Simulation summary

Crystal	Symmetry	Case	Functional	Remark	Result
alpha-Al$_{2}$O$_{3}$	-	fluorine-on-oxygen substitution paired with a magnesium-on-aluminum substitution (FO–MgAl), charge +1, spin 1/2, about C1 symmetry, nucleus: Al with 6 O at 1.82 to 2.08 Å, 2.08 Å from the atom with the most spin	PBEsol on HSE06 geometries	HSE06, which gave the structure, may spread the hole too far; the isotropic part lacks core polarization	a$_{iso}$(²⁷Al) -7.00 MHz; b(²⁷Al) = (A$_{∥}$ − A$_{iso}$)/2 0.43 MHz
beta-N$_{4}$Si$_{3}$	P6$_{3}$/m	oxygen interstitial paired with the oxygen interstitial ($\mathrm{O_{i}}$–$\mathrm{O_{i}}$), net spin 1 μB at charge -1 and 0 μB at charge -2	r2SCAN + one-dimensional multiphonon theory with HSE06 coupling	from an extrapolated curve; other routes probably dominate; near or past the s-wave limit, so it only shows fast capture; such values missed their lab check badly, and real capture can be far faster	direct nonradiative multiphonon hole capture cross section at T = 300 K, initial charge state -2 7.5e-14 cm²
SiO$_{2}$-capped Si$_{0.5}$Ge$_{0.5}$(001) pseudomorphically strained to silicon	-	Si atom (bonded to 3 O at 1.63 to 1.64 Å; 0.0 Å from the defect's centre; 3.2 Å into the amorphous SiO2 from the interface) at a Si dangling bond (backed by three O) (charge 0; spin moment 1 μB; 3.2 Å into the amorphous SiO2 from the interface) in a stack	HSE06 hybrid DFT	one small model of the interface; the alloy is an ordered stand-in	ground-state Si partial charge from intrinsic atomic orbitals 1.40 e
gas-phase reaction Pt(CH$_{3}$)$_{2}$(CO)$_{2}$ + HI → Pt(CH$_{3}$)I(CO)$_{2}$ + CH$_{4}$	-	-	ωB97X-D3(BJ)	-	d(Pt-C) for the reacting bond of reactant 1 2.09 Å; Mayer bond order of the reacting Pt-C bond in the first reactant 0.88; atomic charge of Pt in the first reactant from Hirshfeld population analysis 0.27 e; bond distance d(H–I) (reactant 2, reacting bond) 1.61 Å; H–I Mayer bond order in the second reactant (reacting bond) 0.99
AlN	-	hafnium-on-aluminum substitution paired with a nitrogen vacancy defect (HfAl–VN), charge 0, spin 1, about Cs symmetry, nucleus: Hf with 4 N at 2.07 to 2.90 Å, part of the defect and with the most spin	HSE06 hybrid DFT	-	∫(ρ↑ − ρ↓) dV over the atom's Voronoi cell 0.684 electrons; local s-channel spin population (PAW-sphere projection) 0.004 electrons; site-projected net spin of p character (PAW sphere) 0.028 electrons; N$_{d}$↑ − N$_{d}$↓ in the atom's PAW sphere 0.413 electrons
N$_{3}$Nb$_{4}$	I4/mmm	iridium diffusion by exchange with a vacancy, on Nb's site, paired with a vacancy of Nb	optB86b-vdW on r2SCAN geometries	the same calculation in r2SCAN missed its lab check	activation energy of diffusion at a fixed vacancy concentration 2.98 eV
β-Ga$_{2}$O$_{3}$	-	calcium-on-gallium substitution paired with a tin-on-gallium substitution (CaGa–SnGa), charge 0, on the Ga site with 6 O at 1.94 to 2.07 Å	r2SCAN meta-GGA	such values missed their lab check, which had only other elements	ΔE$_{B}$(Ga 2p) w.r.t. perfect bulk (initial-state approx., 1 atom, 2.7 Å from defect center) -0.03 eV; ΔE$_{B}$(Ga 2p) w.r.t. perfect bulk (initial-state approx., 1 atom, 2.8 Å from defect center) 0.02 eV; gallium 2p initial-state core-level shift (CLS) in binding energy with respect to the pristine crystal, for the one atom with the lower value among 2 inequivalent types 4.1 Å from the center of the defect -0.22 eV; initial-state Ga 2p core-level binding energy shift relative to the pristine crystal for an atom 4.1 Å from the defect center (higher value of 2 inequivalent site types at that distance) 0.16 eV
amorphous oxide of Ga and Zn in the atomic ratio 5:1	-	Ga atom (bonded to 4 O; to 5 O without the defect; 1.65 Å from the defect) at an O vacancy (charge 0; the missing O was bonded to 3 Ga; nearest metals Ga at 1.6 Å, Ga at 1.7 Å, Ga at 2.1 Å, Zn at 2.8 Å and Ga at 3.0 Å)	LAK on r2SCAN geometries	such values missed their lab check; a learned potential made the glass	⁷¹Ga C_Q 22.3 MHz